Formula & Symmetry & Theory & Mean distance from the Cr site to its 3 nearest neighbours [Å] \\
\hline
Cs4Cr2S5 & Cm, monoclinic & PBEsol & 2.164 \\